- SiO₂ on fully relaxed (001) Si₀.₅Ge₀.₅, O atom (bonded to 2 Si at 1.61 to 1.69 Å with an angle of 117°; 3.0 Å from the defect's centre; 0.4 Å into the amorphous SiO2 from the interface) at a Ge dangling bond (backed by two Si and one Ge) (charge -1; 1.0 Å into the Si0.5Ge0.5 from the interface) in a stack: PBEsol ΔSCF on HSE06 geometries (remark: atoms' shifts narrowly missed their lab check; one small model of the interface; the alloy is an ordered stand-in) O 1s core-electron binding energy shift (ΔCEBE), zeroed at the interior average of the amorphous SiO₂ film without the defect -1.80 eV, O 1s ΔBE (initial-state part, ref. mean BE inside a-SiO₂ without the defect) -0.58 eV, O 1s binding energy shift arising from final-state effects, relative to the average line inside the amorphous SiO₂ in the absence of the defect -1.22 eV
- In-Ga-Zn oxide (amorphous, 1:3:6 metal atomic ratio), O atom (neighbours Zn at 2.01 Å (which has 3 O), In at 2.07 Å (5 O), In at 2.08 Å (5 O); 3.13 Å from the defect) at an O vacancy holding one H (charge -1; as H on metal; the missing O was bonded to 1 Ga and 3 Zn; nearest metals Ga at 1.7 Å, Zn at 2.0 Å, Zn at 2.7 Å, Zn at 3.1 Å and Zn at 3.2 Å): HSE06 ΔSCF on r2SCAN geometries (remark: not checked against measurements; a learned potential made the glass; it may ionize in a larger cell; metals trap two of the electrons, and in HSE06 such forms are almost never as stable as charge +1; without the cell's charged background, about 0.2 eV higher per unit of positive charge) ΔBE(O 1s) relative to the O mean in the defect-free film -1.09 eV
- reduced-density amorphous InGaZnO₄ (ρ = 5.24 g cm⁻³), O atom (of a hydroxyl; neighbours Ga at 1.88 Å (which has 4 O), Zn at 2.17 Å (4 O); H at 0.972 Å; 0.97 Å from the defect) at interstitial H (charge +1; as a hydroxyl; nearest metals Ga at 2.4 Å, Zn at 2.7 Å, Zn at 2.9 Å, Zn at 2.9 Å and Ga at 3.1 Å): LAK ΔSCF on r2SCAN geometries (remark: a learned potential made the glass; without the cell's charged background, about 0.2 eV higher per unit of positive charge) ΔBE(O 1s) relative to the O mean in the defect-free film 1.86 eV
- monoclinic HfO₂(-111) hydroxylated to 2.3 bridged and 2.3 terminal OH groups/nm², O atom (bonded to C, and to Hf of the surface) of intact adsorbed EtCOOH, coverage 0.76 × 10¹⁴ cm⁻²: r2SCAN ΔSCF on r2SCAN+rVV10 geometries (remark: not checked against measurements; at best metastable, as a reacted form is lower) core-level O 1s binding-energy shift (relative to O bonded to C in gaseous EtCOOH) -0.60 eV, initial-state part of the O 1s shift (relative to O bonded to C in gaseous EtCOOH) 1.00 eV, final-state (screening) part of the O 1s shift (relative to O bonded to C in gaseous EtCOOH) -1.60 eV
- amorphous SiO2 with 4.1 Si-CH3 per nm², O atom (in C5H10O2; bonded to C, and to Si of the surface) of reacted tBuCOOH (turned into C6H13O2 (with CH3 from the slab, on Si)), coverage 0.69 per nm²: HSE06 ΔSCF on r2SCAN+rVV10 geometries (remark: not checked against measurements; one small patch, and a learned potential made the glass; other products may be lower) core-level O 1s binding-energy shift (relative to O bonded to C in gaseous tBuCOOH) -1.08 eV
- SiO2 on Si(001) under 1.5% biaxial tension, O atom (bonded to 2 Si at 1.65 to 1.66 Å with an angle of 142°; 0.3 Å into the Si from the interface) in a stack: HSE06 ΔSCF (remark: atoms' shifts narrowly missed their lab check; one small model of the interface; includes this model's interface dipole) O 1s chemical shift from the average binding energy in the bulk-like region of the amorphous SiO₂ -1.37 eV
- (100)-oriented Si₀.₅Ge₀.₅ in the 2×1 dimer reconstruction with one chemisorbed H at every dimer atom, O atom (bonded to 2 O) of intact adsorbed O3, coverage 0.82 × 10¹⁴ cm⁻²: PBEsol ΔSCF on r2SCAN+rVV10 geometries (remark: not checked against measurements; one random arrangement of the alloy; at best metastable, as a reacted form is lower; a bond of the surface opens; less sure, as electrons probably drifted into a level that the hole pulls down) core-level O 1s binding-energy shift (relative to O bonded to 2 O in gaseous O3) -9.12 eV
- amorphous In-Ga-Zn oxide (In:Ga:Zn = 2:1:1), O atom (neighbours In at 2.06 Å (which has 5 O), In at 2.13 Å (4 O), In at 2.25 Å (6 O), In at 2.38 Å (5 O); 2.56 Å from the defect) at interstitial H (charge -1; as H on metal; nearest metals In at 1.9 Å, In at 2.0 Å, Ga at 3.2 Å, Ga at 3.3 Å and In at 3.3 Å): r2SCAN ΔSCF (remark: not checked against measurements; a learned potential made the glass; usually not the lowest form at this charge; without the cell's charged background, about 0.2 eV higher per unit of positive charge) ΔBE(O 1s) relative to the O mean in the defect-free film -0.07 eV
- amorphous In-Ga mixed oxide with a molar In-to-Ga ratio of 1:1, O atom (neighbours Ga at 1.89 Å (which has 5 O), In at 2.02 Å (6 O), In at 2.19 Å (5 O)), quenched, defect-free, sample ID 1: HSE06 ΔSCF on r2SCAN geometries (remark: not checked against measurements; a learned potential made the glass) ΔBE(O 1s) relative to the O mean in the defect-free film -0.61 eV
- a-SiO₂ on a-InGaZnO₄, O atom (bonded to 2 Si at 1.63 Å with an angle of 131°; 4.9 Å from the defect's centre; 5.5 Å into the amorphous SiO2 from the interface) at an O vacancy (charge 0; 3.0 Å into the amorphous SiO2 from the interface) in a stack: PBEsol ΔSCF on HSE06 geometries (remark: atoms' shifts narrowly missed their lab check; one small model of the interface) O 1s chemical shift relative to the same atom in the absence of the defect -0.04 eV, ΔE_B^initial(O 1s) vs. the same atom without the defect -0.04 eV, final-state (screening) contribution to the O 1s binding energy shift relative to the same atom in the defect-free structure 0.00 eV
- amorphous HfO2 on amorphous InGa3Zn2O8, O atom (bonded to 2 Ga at 1.94 to 2.15 Å, 1 Zn at 1.98 Å and 1 In at 2.21 Å; 2.3 Å from the defect's centre; 4.7 Å into the amorphous InGa3Zn2O8 from the interface) at an O vacancy (charge +2; 4.1 Å into the amorphous InGa3Zn2O8 from the interface) in a stack: r2SCAN ΔSCF on HSE06 geometries (remark: atoms' shifts narrowly missed their lab check; one small model of the interface; includes a wider rearrangement of the stack; atoms move off their sites) O 1s chemical shift relative to the same atom in the absence of the defect 1.02 eV
- bare RuAl(110), O atom (bonded to C, and to Al and Ru of the surface) of intact adsorbed hexafluoroacetylacetone (enol), coverage 1.00 per nm²: RPBE ΔSCF on r2SCAN+rVV10 geometries (remark: not checked against measurements) core-level O 1s binding-energy shift (relative to O bonded to C in gaseous Hhfac, after adding the adsorbate-free surface's work function) -2.61 eV